First-principles data

crystal; symmetry; case; theory; computed absorption onset relative to the band gap [eV]; refractive index at 285 nm; Δn(285 nm)
O15Sn4SrTa4; P-3m1; gap: G0W0, wavelength: 285, thickness: 500; an independent-particle absorption spectrum (r2SCAN, shifted to G0W0's gap); 0.42; 2.91; 0.619